gaseous IrI(CO)2, name: dicarbonyliodoiridium | B2GP-PLYP-D3(BJ)//ωB97X-D3(BJ) (remark: not checked against measurements) | vertical ionization energy: 9.37 eV | adiabatic ionization energy: 9.08 eV | adiabatic electron affinity: 2.31 eV
a-InGaZnO4 (low density, 4.75 g/cc), In atom (bonded to 5 O; 3.77 Å from the defect) at interstitial H (charge -1; as H on metal; nearest metals Zn at 1.6 Å, Zn at 1.7 Å, Ga at 3.7 Å, In at 3.8 Å and Zn at 3.9 Å) | r2SCAN (remark: not checked against measurements; a learned potential made the glass; usually not the lowest form at this charge; includes a lasting rearrangement of the glass; without the cell's charged background, about 0.2 eV higher per unit of positive charge; with the core hole its sign may differ) | initial-state In 1s binding-energy shift (relative to its element's mean in the defect-free film): 0.05 eV | initial-state In 1s binding-energy shift (relative to the same atom without the defect): 0.02 eV
a free-standing (101) film of 6 cation layers cut from tetragonal (P42/nmc) Hf0.5Zr0.5O2, indexed on a 3.6 × 3.6 × 5.2 Å cell, Hf and Zr in alternate planes, bare, doped with 1 La for Hf and 1 interstitial H per 45 Å² cell, dopants in the middle layers | r2SCAN+rVV10 (remark: not checked against measurements; the doped film is only metastable) | solution energy (taking up hexagonal La2O3 and H2O and giving off monoclinic HfO2): 0.199 eV per La | magnitude of the change on doping in the vacuum-level step: 0.36 eV
4H-carborundum, S-for-C substitution (SC), Wyckoff site 2b, coordination number 4 with Si ligands, mean distance 1.88 Å, optimal growth conditions for this dopant, elemental-referenced chemical potentials -1.14 eV (S) and -0.59 eV (C) | r2SCAN with HSE06 band edges (remark: not converged with the cell's size; not checked against measurements) | formation energy with Fermi level at valence band top (charge +2): -0.71 eV | formation energy with Fermi level in mid gap: 2.43 eV
substitutional Cl on the O site in amorphous In-Zn-O (In:Zn = 1:3), n-type limit (EF at the CBM), ½Cl2 and ½O2 reservoirs, O site with pre-defect bonds In–O 2.08, 2.11, 2.35 Å and Zn–O 2.15 Å | HISS (remark: a learned potential made the glass; not checked against measurements; one site in one model) | formation energy (charge +1): 1.76 eV
cyclo[CH2CH2CH2CHCH] adsorbed on Ru(0001) | optB88-vdW//rev-vdW-DF2 (remark: the same calculation in rev-vdW-DF2 missed its lab check) | adsorption energy (negative if bound): -1.40 eV | formation energy (against CH4(g) and H2(g)): 3.40 eV
MoO2Cl2* + H* → MoO2Cl* + HCl* on Mo(321) (10.8 H/nm² precoverage), slab area 1.11 × 10⁻¹⁴ cm² per cell | harmonic transition-state theory on r2SCAN+rVV10//rev-vdW-DF2 (remark: the same calculation in rev-vdW-DF2 missed its lab check on clean surfaces' barriers; a pose with a barely broken bond is lower; an adsorbed state may be short-lived; it may split as it lands; the layer rearranges into a higher form than its reference, and a lower one may exist; only an estimate, as no saddle converged; may be too fast, as any rise to the separated fragments isn't counted) | log10 of the forward rate constant in s⁻¹ (200 °C, per site at unit coverages): -8.6 | log10 of the forward rate constant in s⁻¹ (300 °C, per site at unit coverages): -4.6 | log10 of the forward rate constant in s⁻¹ (400 °C, per site at unit coverages): -1.8
elemental silver (Fm-3m, No. 225), free-standing wire, 1.03 nm across and running along [110],, 14 atoms per unit cell, T = 300 K, transport along the wire axis | r2SCAN (remark: not checked against measurements) | ballistic conductance (Fermi level shifted by -0.2 eV): 9.97 G₀ | ballistic conductance (Fermi level shifted by -0.1 eV): 9.99 G₀ | ballistic conductance (Fermi level shifted by +0.1 eV): 10.0 G₀ | ballistic conductance (Fermi level shifted by +0.2 eV): 10.3 G₀
P4mm BaTiO3(001) ferroelectric capacitor with SrO-terminated SrMoO3(001) top and bottom electrodes in short circuit, 17 cation-containing layers, TiO2 facing the electrodes, cubic SrMoO3 perovskite strained into registry with the film, atomically abrupt, monodomain | LDA on r2SCAN+rVV10 geometries (remark: the same calculation in r2SCAN+rVV10 missed its lab check; carriers spilled into the film in r2SCAN+rVV10, so barriers and fields reflect a pinned band edge, not the interface; includes any change in the interface's bonding) | change in the electron barrier on polarization switching (pointing away from the electrode minus toward it): 0.41 eV
electron-impact fragmentation of WCl4 gas into the cation WCl3⁺ and the atomic anion Cl⁻ | PBE0-D3(BJ)//ωB97X-D3(BJ) (remark: not checked against measurements; a ground state's spin is unsure) | thermochemical threshold energy at 0 K: 8.55 eV
cerium-doped tetragonal-phase ZrO2 (P42/nmc), doping level 6.25% of cation sites, εxx = εyy = +2% referred to the polar phase's (111) plane, this phase's own lowest-energy orientation, one SQS realization, Zr30Ce2O64 | PBEsol (remark: not checked against measurements; the tetragonal cell is distorted, and is tetragonal only on average) | calculated band gap (counting any defect levels): 2.18 eV
ZrCp(NMe2)3 adsorbed on TiN(111), with a full layer of O in the places of the next N, and H on one O in three, non-dissociative adsorption, θ = 0.62 nm⁻² | r2SCAN+rVV10 (remark: not checked against measurements; an idealized termination; at best metastable, as a reacted form is lower in r2SCAN+rVV10) | adsorption energy (negative if bound): -0.99 eV
clean monoclinic ZrO2(-111), ordered monolayer of the carboxylic acid C11H5F17O2 (R-COOH → RCOO* + H*, R = 1H,1H,2H,2H-perfluorodecyl, H* on a surface anion) | optB88-vdW on rev-vdW-DF2 geometries (remark: not checked against measurements; a small difference, which magnifies errors) | reaction energy per added molecule (on going from 2.25 to 3.38 per nm², negative if favourable): -3.1 eV
orthorhombic Hf0.5Zr0.5O2 thin film between (111)-oriented TiN electrodes, with 5.6 additional oxygen atoms per square nanometer, Zr atom (bonded to 1 H at 1.91 Å and 7 O at 2.11 to 2.44 Å; bonded to the added H; 2.8 Å into the orthorhombic Hf0.5Zr0.5O2 from the electrode's outer plane that the polarization points away from) at interstitial H (2.2 Å into the orthorhombic Hf0.5Zr0.5O2 from the electrode's outer plane that the polarization points away from) in a stack | LAK ΔSCF on r2SCAN geometries (remark: atoms' shifts narrowly missed their lab check; one small model of the interface; the oxide has a head-to-head domain wall; without the defect, a final state screened by an electron from the metal, up to 1 eV under the poorly screened one; a final state screened by an electron from the metal, up to 1 eV under the poorly screened one) | core-level Zr 3d binding-energy shift (relative to the same atom without the defect): -0.23 eV
Zn at the Σ11 (113)[1-10] symmetric tilt grain boundary in fcc Ir, one solute atom per 0.86 nm² | RPBE (remark: only its sign in r2SCAN was checked against measurements) | Rice-Wang change in the work of separation per solute atom (negative if embrittling) (solute left where the cleavage finds it): -0.75 eV
MoCl5 + SiCl3 → MoCl4 + SiCl4 reaction with all species adsorbed on the Si-terminated (112) surface of the tetragonal phase of MoSi2 | rev-vdW-DF2 (remark: a lower path, on which other bonds change too, may exist; further bonds break past the saddle) | Mo-Cl distance in the transition state (breaking bond): 2.58 Å | Cl-Si distance in the transition state (forming bond): 2.52 Å | magnitude of the transition state's imaginary frequency (rigid slab): 100 cm-1 | net Bader charge on the adsorbate in the transition state: -2.38 e | zero-point correction to the forward barrier: -0.02 eV